Calculated properties

crystal, case, theory, remark, result
LaS (100) (Fm-3m) deposited on NdSb (100) (Fm-3m), -, r2SCAN+rVV10, -, W_sep 0.90 J/m^2; shortest distance across the interface 3.26 Å; work function difference (LaS minus NdSb) -1.91 eV
PtAl (111) (P213) deposited on CaO2H2 (0001) (P-3m1), -, r2SCAN+rVV10, -, shortest distance across the interface 1.83 Å; interfacial dipole energy 3.00 eV
SmRh (110) (Pm-3m) deposited on Sr2SnS4 (010) (Ama2), -, r2SCAN+rVV10, -, shortest distance across the interface 2.29 Å; interfacial dipole energy 1.21 eV
Mg3Sb2 (0001) (P-3m1) deposited on InSbS3 (001) (Pnma), -, r2SCAN+rVV10, -, W_sep 0.51 J/m^2; shortest distance across the interface 2.55 Å; interfacial dipole energy -0.47 eV
Lu3Si5/InAs (110), -, r2SCAN with HSE06 band edges, this method failed a lab check: a barrier's change between two contacts on one III–V crystal; this method failed a lab check: a barrier's change between two nitrides or other such compounds on Si or Ge, n-type Schottky barrier -0.71 eV; p-type Schottky barrier 0.95 eV
P42/mnm SnO2(100) on P-3m1 La2O2S(01-11), -, r2SCAN+rVV10, -, W_sep 0.88 J/m^2; shortest distance across the interface 2.02 Å; interfacial dipole energy 1.43 eV
"interface between crystalline HfZrC2 and amorphous ZrO2, with 7 O/nm² at the interface", -, r2SCAN with HSE06 band edges, a learned potential made the glass; doubtful, p-type Schottky barrier 4.333 eV
Mg impurity on the Ga site at the Pt(311)/GaN(10-10) interface, sheet concentration of 0.67×10¹⁴ atoms/cm², r²SCAN, an idealized interface; this method failed its lab check on Si and Ge, change in n-type Schottky barrier height (doped − undoped) 0.12 eV
BiO2 (100) (C2/c) deposited on MoO3 (100) (Pnma), -, r2SCAN+rVV10, -, W_sep 0.23 J/m^2; shortest distance across the interface 2.97 Å; interfacial dipole energy -1.12 eV
TiN (001) in contact with polar orthorhombic hafnia-type HfO2 (110), -, r2SCAN+rVV10, this method failed a lab check: a work of adhesion's change between two substrates, W_sep 1.56 J/m^2; adhesion work (no more than twice the surface energy of the metal) 1.56 J/m^2; wetting angle θ 97 degrees
Cu (001) in contact with Ta3N5 (110), -, r2SCAN+rVV10, -, equilibrium interfacial distance d0 1.64 Å
TaGe2 (10-10) (P6222) deposited on BaTiO3 (010) (Amm2), -, r2SCAN+rVV10, -, shortest distance across the interface 1.87 Å; interfacial dipole energy 0.38 eV
Sn (100) in contact with Ca-terminated CaTiO3 (010), -, r2SCAN+rVV10, this method failed a lab check: a work of adhesion's change between two substrates, W_sep 0.67 J/m^2; adhesion work (no more than twice the surface energy of the metal) 0.67 J/m^2; wetting angle θ 83 degrees
MgO (100) (Fm-3m) deposited on Nb (100) (Im-3m), -, r2SCAN+rVV10, this method missed its lab check, ion-clamped dielectric constant of the film perpendicular to its plane 3.02
V3Pd/ZnS (110), -, r2SCAN with HSE06 band edges, this method failed its lab check, n-type Schottky barrier 1.16 eV; p-type Schottky barrier 2.20 eV
Si→In substitution at the ZrSi2(010)/Si(001) junction interface, sheet concentration of 1.69×10¹⁴ atoms/cm², HSE06, an idealized interface; the same calculation in r2SCAN failed its lab check, change in n-type Schottky barrier height (doped − undoped) 0.05 eV